1. elemental silicon (Si) (Fd-3m, #227), Au substituting for Si at the vacancy-type Frank partial dislocation, Burgers vector 1/3⟨111⟩, line along ⟨110⟩, fault plane (111), core structure: 5/7 ring, with every atom fourfold, one defect per 15.4 Å of line: DFT-r2SCAN nearest-neighbour distance of Au in the bulk, charge state 0 2.42 angstrom, q_Löwdin(Au), bulk, defect charge 0 0.69 e, Hirshfeld magnetic moment of Au in the bulk in charge state 0 0.56 Bohr magnetons, relaxation volume in the bulk, charge state 0 3.2 Å^3